We ran PET-OMat-S (machine-learned potential) on Fe1 Ta7 (space group No. 139) and found that its elastic stiffness constant C44 is 45.18 GPa, its ν_VRH is 0.386, its polycrystalline longitudinal elastic wave velocity vl is 4.023 km s⁻¹, its transverse wave speed cT in a polycrystalline solid is 1.736 km s⁻¹ and its Debye temperature derived from elastic moduli is 225.9 K.
We ran PET-OMat-S (machine-learned potential) on Au5 P1 Zn1 (space group No. 123) and found that its elastic stiffness constant C44 is 15.84 GPa, its ν_VRH is 0.434, its polycrystalline longitudinal elastic wave velocity vl is 3.019 km s⁻¹, its transverse wave speed cT in a polycrystalline solid is 1.034 km s⁻¹ and its Debye temperature derived from elastic moduli is 133.8 K.
We ran PET-OMat-S (machine-learned potential) on Au2 Ni1 Pd4 Pt1 (space group No. 139) and found that its elastic stiffness constant C44 is 65.03 GPa, its ν_VRH is 0.381, its polycrystalline longitudinal elastic wave velocity vl is 3.937 km s⁻¹, its transverse wave speed cT in a polycrystalline solid is 1.727 km s⁻¹ and its Debye temperature derived from elastic moduli is 233.0 K.
When Fe7 Ni2 Rh1 (space group No. 156) is calculated with PET-OMat-S (machine-learned potential), the elastic stiffness constant C44 is 88.44 GPa, the ν_VRH is 0.156, the polycrystalline longitudinal elastic wave velocity vl is 5.322 km s⁻¹, the transverse wave speed cT in a polycrystalline solid is 3.398 km s⁻¹ and the Debye temperature derived from elastic moduli is 499.2 K.
When C1 Ge2 Si7 (space group No. 160) is calculated with PET-OMat-S (machine-learned potential), the elastic stiffness constant C44 is 54.74 GPa, the ν_VRH is 0.225, the Vickers hardness (empirical model) is 8.718 GPa, the polycrystalline longitudinal elastic wave velocity vl is 7.264 km s⁻¹, the transverse wave speed cT in a polycrystalline solid is 4.329 km s⁻¹ and the Debye temperature derived from elastic moduli is 534.0 K.
We ran MACE-MPA-0 (machine-learned potential) on Hg2 Mg3 Se5 (space group No. 119) and found that its elastic stiffness constant C44 is 22.89 GPa, its ν_VRH is 0.333, its polycrystalline longitudinal elastic wave velocity vl is 3.506 km s⁻¹, its transverse wave speed cT in a polycrystalline solid is 1.754 km s⁻¹ and its Debye temperature derived from elastic moduli is 191.3 K.
We ran PBEsol on Fe4 Ta1 V1 (space group No. 216) (remark: doubtful) and found that its elastic stiffness constant C44 is 136.6 GPa, its largest single-site spin moment (m_max) is 1.057 μ_B, its ν_VRH is 0.260, its polycrystalline longitudinal elastic wave velocity vl is 5.869 km s⁻¹, its transverse wave speed cT in a polycrystalline solid is 3.345 km s⁻¹ and its Debye temperature derived from elastic moduli is 485.2 K.
When Be1 Mn2 Se2 Te1 (space group No. 156) is calculated with MACE-MPA-0 (machine-learned potential) (remark: not the ground state), the elastic stiffness constant C44 is 14.33 GPa, the ν_VRH is 0.327, the polycrystalline longitudinal elastic wave velocity vl is 4.025 km s⁻¹, the transverse wave speed cT in a polycrystalline solid is 2.043 km s⁻¹ and the Debye temperature derived from elastic moduli is 232.2 K.
We ran BLYP on Mg1 Y1 (space group No. 221) (on the lattice of MgLa) and found that its elastic stiffness constant C44 is 25.21 GPa, its polycrystalline longitudinal elastic wave velocity vl is 3.627 km s⁻¹, its transverse wave speed cT in a polycrystalline solid is 2.154 km s⁻¹ and its Debye temperature derived from elastic moduli is 222.6 K. Experimentally, unstrained Mg1 Y1 (Pm-3m) has a C44 of 39 GPa.
When Ti5WCo4 (space group P4/mmm) is calculated with PET-OMat-S (machine-learned potential), the elastic stiffness constant C44 is 60.83 GPa, the ν_VRH is 0.348, the polycrystalline longitudinal elastic wave velocity vl is 5.391 km s⁻¹, the transverse wave speed cT in a polycrystalline solid is 2.606 km s⁻¹ and the Debye temperature derived from elastic moduli is 363.4 K.
We ran PET-OMat-S (machine-learned potential) on Al5 Cu2 Ni2 Rh1 (space group No. 99) and found that its elastic stiffness constant C44 is 97.36 GPa, its ν_VRH is 0.329, its polycrystalline longitudinal elastic wave velocity vl is 5.941 km s⁻¹, its transverse wave speed cT in a polycrystalline solid is 3.003 km s⁻¹ and its Debye temperature derived from elastic moduli is 428.3 K.
We ran r2SCAN on Hf1 Ir1 Li1 Sn1 (space group No. 216) and found that its elastic stiffness constant C44 is 109.8 GPa, its ν_VRH is 0.277, its polycrystalline longitudinal elastic wave velocity vl is 4.616 km s⁻¹, its transverse wave speed cT in a polycrystalline solid is 2.562 km s⁻¹ and its Debye temperature derived from elastic moduli is 333.1 K.